| crystal | space group | method | remark | calculated band gap [eV] |
|---|---|---|---|---|
| SnIrSe | P2_1/c | G0W0 with spin-orbit coupling | - | 0.84 |
| gamma-Ca2SiO4 | - | PBE0 | - | 6.67 |
| Sc2SnI2 | R-3m | HSE06 | without spin-orbit coupling | 0.17 |
| CaTi5O11 | Pnma | HSE06 | - | 4.27 |
| MgHg4Se5 | I-4m2 | r²SCAN+rVV10 | - | 0.00 |
| YFe4Al8 | I4/mmm | r2SCAN | - | 0.00 |
| SrMg2UN4 | Fmm2 | HSE06 | - | 2.52 |
| TaOsSb | F-43m | HSE06 | - | 1.23 |
| Tl2CdGeTe4 | I-42m | HSE06 | - | 0.71 |
| HgIn4P4S | I-4 | HSE06 | - | 1.01 |
| CaTbRuH6 | F-43m | HSE06 | 4f levels left out | 0.00 |
| LiGdMo2O8 | P2/c | r²SCAN+U | - | 3.44 |